Simulation summary

compound  symmetry  method  result
triclinic C$_{20}$H$_{16}$FeN$_{6}$O$_{10}$  P$\bar{1}$, no. 2  r²SCAN+rVV10  EFG V$_{zz}$ (Fe) 17.9 ×10²¹ V/m²; EFG asymmetry (Fe) 0.18
BiCu2S3  Fdd2  DFT-r2SCAN  EFG V$_{zz}$ (Bi) -14.5 ×10²¹ V/m²; EFG asymmetry (Bi) 0.65; magnitude of the Bi quadrupole coupling constant 148 MHz; highest nuclear quadrupole resonance frequency of bismuth 23.8 MHz